DFT results

| compound | symmetry | case | theory | remark | result |
|---|---|---|---|---|---|
| CaNi4Ge6 | I-42m | (001) surface, 4.4 Å film | DFT-PBEsol | - | computed VBM–CBM gap 0.0 eV |
| WMoSiGe3 | Cm | (010) surface, 9.8 Å film | hybrid DFT (HSE06) | - | computed VBM–CBM gap 0.0 eV |
| ZnCu2SiSe2Te2 | Fmm2 | neutral Zn-site vacancy (V_{Zn}), 32-atom cell | DFT-PBEsol | - | average outward breathing displacement of the defect's nearest neighbours -0.166 Å; largest atomic shift in the host crystal 0.305 Å |
| NbZrNO3 (100) | P21 | 5.0 Å film | hybrid DFT (HSE06) | - | ionization energy 7.8 eV |
| PbCa4Te5 (100) | I4/mmm | 9.0 Å film | hybrid DFT (HSE06) | - | computed direct band gap 1.903 eV |
| YB6 | Pm-3m | Br substituting for B (Br_{B}), 1 in 24 | DFT (LDA) | doubtful: it includes the strain energy of another functional's geometry | substitution energy 5.4 eV |
| CuSrGe | P4/nmm | neutral Cu-site vacancy (V_{Cu}), 24-atom cell | HISS | - | DOS within ~0.4 eV of EF 0.433 states/eV per atom |
| W3V2Ta | P4/mmm | Re substituting for W (Re_{W}) (next to 8 V and 6 W), 1 in 12 | DFT-PBEsol | - | substitution energy -0.7 eV |
| Zr4PN2 | Cmcm | C substituting for N, 1 in 8 | DFT (r2SCAN) | - | lattice parameter along the a axis 3.396 Å; b-axis lattice constant 10.92 Å; unit-cell edge length c 11.44 Å; average nearest-neighbor distance at the 6-coordinate dopant site 2.313 Å; volumetric strain based on volume per atom 0.741 % |
| NbCsP2O8 | C2/m | neutral Cu interstitial (Cu_{i}), 36-atom cell | hybrid DFT (HSE06) | doubtful: a hybrid seldom loses a moment, so this one has probably kept a false state from its start | computed largest eigenvalue gap in the neighborhood of the Fermi level 3.145 eV; computed energy separation between the highest filled and lowest empty states 0.000 eV; net spin magnetization integrated over the cell 0.000 μB; maximum local spin moment 0.006 μB |
| Al7In6 | R-3m | Hg substituting for In (Hg_{In}) (16-fold site), 1 in 24 | DFT (r2SCAN) | - | lattice parameter along the a axis 5.670 Å; unit-cell edge length c 29.29 Å; average nearest-neighbor distance at the 16-coordinate dopant site 3.333 Å; volumetric strain based on volume per atom 0.130 % |
| In3N2As | Cm | neutral As-site vacancy (V_{As}) (site 1 of 2), 36-atom cell, from the pure elements | hybrid DFT (HSE06) | doubtful: it includes the strain energy of another functional's geometry | ΔEf 1.4 eV |
| FeLa2LiO6 | R-3 | Ti substituting for Fe (Ti_{Fe}), 1 in 4 | hybrid DFT (HSE06) | not the ground state | computed largest eigenvalue gap in the neighborhood of the Fermi level 2.088 eV; computed energy separation between the highest filled and lowest empty states 0.323 eV; maximum local spin moment 2.726 μB |
| ScOI | C2/m | sheet, 1 layer | HSE06+D3 | - | computed VBM–CBM gap 3.1 eV |
| Sc4Rh2AuCu | R-3m | Ni substituting for Cu, 1 in 4 | DFT-PBEsol | - | substitution energy -0.4 eV |
| MoRu10Co | R-3 | Pd substituting for Co, 1 in 4 | DFT (r2SCAN) | - | lattice parameter along the a axis 4.661 Å; unit-cell edge length c 25.91 Å; average nearest-neighbor distance at the 12-coordinate dopant site 2.718 Å; volumetric strain based on volume per atom 0.662 % |